Computed values

PET-OMat-S (machine-learned potential) gives the (10-10) surface of Li3CeSb2 (P-3m1) (3.9 Å film) a surface energy of 0.8 J/m².
MACE-MPA-0 (machine-learned potential) predicts that a (110)-oriented surface of MnMoTa2 (#123) (slab thickness = 11.0 Å) has a surface energy of 2.6 J/m².
DFT-PBEsol predicts that a (100)-oriented surface of As2MnNiSr (#119) (slab thickness = 4.0 Å) has a surface energy of 0.9 J/m².
DFT-PBEsol predicts that a (101)-oriented surface of MoNZr (#129) (slab thickness = 11.8 Å) has a surface energy of 3.3 J/m².
DFT-r2SCAN predicts that a (100)-oriented surface of HfSi2Ti2 (#127) (slab thickness = 10.3 Å) has a surface energy of 2.5 J/m².
OFR2 predicts that a (0001)-oriented surface of Cu2Mg4Ni (#166) (slab thickness = 21.0 Å) (remark: doubtful: it includes the strain energy of another functional's geometry) has a surface energy of 0.9 J/m².
DFT (LDA) predicts that the (100) surface of Ga2Al3Sb5 (I-4m2) (8.7 Å film) (remark: doubtful: it includes the strain energy of another functional's geometry) has a surface energy of 0.7 J/m².
DFT-HSE06 gives a (100)-oriented surface of BiO3Sc (#62) (slab thickness = 11.7 Å) a surface energy of 0.8 J/m².
DFT-HSE06 predicts that a (111)-oriented surface of Ca8Rh (#225) (slab thickness = 19.1 Å) (remark: doubtful: it includes the strain energy of another functional's geometry) has a surface energy of 0.4 J/m².
MACE-MPA-0 (machine-learned potential) predicts that a (100)-oriented surface of Co2Ga5Sr (#71) (slab thickness = 9.9 Å) has a surface energy of 1.0 J/m².
DFT (LDA) gives a (110)-oriented surface of FeGeRuTi (#216) (slab thickness = 4.2 Å) (remark: doubtful: it includes the strain energy of another functional's geometry) a surface energy of 2.5 J/m².
DFT-PBEsol predicts that a (001)-oriented surface of MnN3SrZr (#11) (slab thickness = 14.6 Å) has a surface energy of 1.5 J/m².
DFT-HSE06 gives a (010)-oriented surface of strontium zirconium selenide (#62) (slab thickness = 3.9 Å) a surface energy of 0.3 J/m².
DFT-PBEsol predicts that a (001)-oriented surface of PbTe2 (#205) (slab thickness = 7.6 Å) has a surface energy of 0.2 J/m².
r2SCAN+SOC gives a (110)-oriented surface of AgAuZr2 (#123) (slab thickness = 4.3 Å) (remark: doubtful: it includes the strain energy of another functional's geometry) a surface energy of 1.5 J/m².
DFT-PBEsol gives a (110)-oriented surface of CN4Ti5 (#139) (slab thickness = 8.4 Å) a surface energy of 1.6 J/m².
DFT-r2SCAN gives a (100)-oriented surface of NbPd8 (#139) (slab thickness = 16.5 Å) a surface energy of 1.9 J/m².
MACE-MPA-0 (machine-learned potential) gives a (010)-oriented surface of AgAu4Cu3Sn4 (#12) (slab thickness = 6.5 Å) a surface energy of 0.5 J/m².
PET-MAD-S 1.6 (machine-learned potential) gives a (001)-oriented surface of GeRh5Sc6 (#71) (slab thickness = 13.7 Å) a surface energy of 1.8 J/m².
DFT-HSE06 gives a (10-10)-oriented surface of Cu3SiTi2 (#194) (slab thickness = 8.4 Å) (remark: doubtful: it includes the strain energy of another functional's geometry) a surface energy of 1.9 J/m².
DFT (LDA) predicts that a (11-20)-oriented surface of lithium hexafluoroplumbate (#162) (slab thickness = 7.6 Å) (remark: doubtful: it includes the strain energy of another functional's geometry) has a surface energy of 1.2 J/m².
PET-OMat-S (machine-learned potential) predicts that a (010)-oriented surface of Cu3F2O2 (#14) (slab thickness = 9.0 Å) has a surface energy of 0.7 J/m².
rev-vdW-DF2 gives a (100)-oriented surface of rhodium(III) oxide(II) (slab thickness = 7.2 Å) (remark: doubtful: it includes the strain energy of another functional's geometry) a surface energy of 1.8 J/m².
MACE-MPA-0 (machine-learned potential) gives a (11-20)-oriented surface of AgGa2Pd2Sc (#164) (slab thickness = 8.8 Å) a surface energy of 1.1 J/m².